Simulation summary

W2Al5 [P4/mbm] / vdW-DF-cx / density of states within about 0.4 eV of the Fermi level: 0.441 states/eV per atom
Ge6SiC(11-20) [R3m], 7.6 Å thick film / rev-vdW-DF2 / ionization energy: 4.42 eV
Sc3RuGa2Al3(10-10) [P-62m], 11.4 Å thick film / MACE-MPA-0 (machine-learned potential) / surface energy: 1.35 J/m2
La2AgF8 [C2/m], (010) surface, 11.3 Å film / r2SCAN+SOC / work function: 6.27 eV
MoFe2Pt3(110) [P4/mmm], 5.7 Å thick film / PET-OMat-S (machine-learned potential) / surface energy: 2.39 J/m2
Ga4Al2N5As [P3m1], carbon at the nitrogen position (CN) (site 5 of 5), 1 out of 15 / DFT (r2SCAN) / density of states within about 0.4 eV of the Fermi level: 0.040 states/eV per atom
Cs2SrSn2Se4(010) [C2/m], 6.3 Å thick film / DFT-PBEsol (remark: doubtful: the cells may differ in a second way, such as a distortion that only some of them made, so their differences needn't come from the stated change) / surface energy: 0.37 J/m2
Mg3Zn4S2Se5 [R3m], neutral vacant zinc site (VZn) (site 3 of 4), 42 atoms/cell / hybrid DFT (HSE06) (remark: doubtful: the moment doesn't fit the electron count, so bands are partly filled on this k-mesh) / computed widest gap near the Fermi level: 2.089 eV / computed gap between filled and empty levels: 0.000 eV / net spin moment of the cell: 1 μB / largest spin moment on one atom: 0.329 μB
LaNiCu2(001) [P-1], 12.0 Å thick film / DFT (r2SCAN) / work function: 3.89 eV
CuTl2PbN6O12 [Fmmm] / PBEsol+DMFT / largest lasting moment of a d shell in the paramagnet: 0.761 μB / largest instantaneous moment of a d shell: 0.907 μB
NbRh3 [Pm-3m], palladium at the niobium position (PdNb), doped with 25% palladium / DFT-PBEsol / density of states within about 0.4 eV of the Fermi level: 0.972 states/eV per atom
post-perovskite CaIrO3, sulfur at the oxygen position (SO) (4-fold site), 1 out of 18 / rVV10 / density of states within about 0.4 eV of the Fermi level: 0.534 states/eV per atom
In8Te3Se4S [P3m1], neutral In vacancy (site 3 of 8), 48-atom cell, from the pure elements / r2SCAN+D3(BJ)-ATM / defect formation energy: 3.27 eV
BaTaNO2 [Imma] / hybrid DFT (HSE06) / volume: 13.7 Å³/atom
kyanite (Al2SiO5) [P-1], lithium at the silicon position (LiSi) (site 2 of 2), 1 out of 8 / DFT-PBEsol (remark: doubtful: the cell isn't fully relaxed) / net spin moment of the cell: 3 μB / largest spin moment on one atom: 0.565 μB
Ag8Al3 [C2/m], neutral vacant silver site (VAg) (site 2 of 4), 33 atoms/cell / hybrid DFT (HSE06) / density of states within about 0.4 eV of the Fermi level: 0.239 states/eV per atom
AgNCO [P21/m], arsenic at the silver position (AsAg), 1 out of 8 / DFT (r2SCAN) (remark: doubtful: it includes the strain energy of another functional's geometry) / substitution energy: 1.90 eV
Cu2AlTeSe2 [Cmc21], (100) surface, 5.9 Å film / vdW-DF2 (remark: doubtful: it includes the strain energy of another functional's geometry) / surface energy: 0.39 J/m2
La3YSb4 [Cmmm], scandium at the yttrium position (ScY), 1 out of 4 / DFT (r2SCAN) / lattice constant a: 9.130 Å / lattice constant b: 12.92 Å / lattice constant c: 4.572 Å / mean distance from the doped site to its 6 nearest neighbours: 3.101 Å / change in volume per atom: -0.805 %
Na2Ta2SeS3 [P3m1] / hybrid DFT (HSE06) / mean electron mass: 0.47 m_e
YSeO3F(010) [P21/m], 7.0 Å thick film / HISS / computed smallest direct gap: 6.605 eV
HfSnSSe3, neutral sulfur-on-tin antisite defect (SSn) in a sheet, 24 atoms/cell / HISS / computed widest gap near the Fermi level: 1.657 eV / computed gap between filled and empty levels: 1.657 eV
LaPt2Zn2(100) [I4/mmm], 8.0 Å thick film / HISS / computed band gap: 0.00 eV
LaAu2GaSn(100) [P4/nmm], 4.5 Å thick film / hybrid DFT (HSE06) / density of states within about 0.2 eV of the Fermi level: 0.484 states/eV per atom
BaCaZn, (100)-cut slab, around 14 Å in thickness, indices relative to the ordered structure's axes, outermost Ca exchanged for Cd / hybrid DFT (HSE06) / computed band gap: 0.00 eV
Sr2Au4ZnSi3 [P-4m2] / DFT-PBEsol / density of states within about 0.4 eV of the Fermi level: 0.390 states/eV per atom
Sr3In4Ga2(010) [C2/m], 7.3 Å thick film / DFT (r2SCAN) / surface energy: 0.74 J/m2
Ca9In4(101) [I4/m], 9.8 Å thick film / DFT (LDA) (remark: doubtful: it includes the strain energy of another functional's geometry) / surface energy: 0.63 J/m2
BaAl2Sn2(100) [P4/nmm], 10.1 Å thick film / DFT-PBEsol / work function: 3.72 eV
Ta2MoAlN2 [P4/nmm] / HISS / density of states within about 0.4 eV of the Fermi level: 0.220 states/eV per atom
La2PdNiCu(010) [P21/m], 6.2 Å thick film / DFT (r2SCAN) / surface energy: 1.10 J/m2
ZrS2(100) [P21/m], 19.2 Å thick film / hybrid DFT (HSE06) / surface energy: 0.18 J/m2